PrCoCH (P42/mmc); r2SCAN; ΔE_f -0.21 eV per atom
Ti15CrGa8 intermetallic (P-6m2); r2SCAN; ΔE_f -0.43 eV per atom
hafnium chromium telluride HfCr6Te (P4/mmm), double counting: fixed, bands: r2scan, kelvin: 600; r²SCAN+DMFT at 600 K with a fixed double counting; spectral weight on magnetic ions normalised to the total at the poorer edge of the DMFT energy gap, assigned 0 if there is no gap or a broad band sets it 0.00 %; mean persistent Cr moment (DMFT) 0.38 Bohr magnetons
bismuth scandium iridium oxide BiScIrO6 (R3); HSE06; calculated E_g^dir 1.44 eV; density ρ 7.36 g/cm3; energy relative to competing phases 169 meV per atom
palladium gallium sulfide PdGa2S4 (Pnnm), no spin; r²SCAN+rVV10; calculated E_gap 1.53 eV
terbium ruthenium oxide TbRuO4 (P21/c); r2SCAN; ΔE_f -2.32 eV per atom
CoCuAsO5 (P21/c); r²SCAN+U+rVV10; ΔE_f -1.20 eV per atom
cobalt hafnium sulfide CoHfS3 (Pnma); r²SCAN+rVV10; density ρ 5.47 g/cm3; energy relative to competing phases 145 meV per atom; atomization energy per atom 5.32 eV per atom
molybdenum mononitride (P21212), no spin; r2SCAN; calculated E_gap 0.00 eV; vs experimental value: MoN (hexagonal, ordered, P63mc): band gap = 0 eV (a metal, no gap)
titanium telluride Ti4Te5 (C2/m), no spin; r²SCAN+rVV10; average volume per atom 23.5 A^3/atom
MnFe2 intermetallic (I4/mmm); r2SCAN; net magnetization 0.00 μ_B/atom
Ni2Fe4V5Sc2Sb7 (I-4m2); PBEsol; shear modulus G 55 GPa; Young's modulus of elasticity 147 GPa
molybdenum selenide MoSe (Pnma); r²SCAN+rVV10; ΔE_f -0.17 eV per atom; vs experimental value: Mo6Se6 (phase not stated): formation enthalpy = -478.4 kJ/mol (298 K, fluorine combustion calorimetry)
aluminum zirconium sulfide Al2ZrS5 (P3m1); r²SCAN+rVV10; ΔE_f -1.44 eV per atom
zirconium nitride Zr3N (Pnma), (010) face; r2SCAN; surface energy 1.83 J m⁻²
ordered Cd0.75Zn0.25Te (P-43m); r²SCAN+rVV10; shear modulus G 16 GPa; Young's modulus of elasticity 42 GPa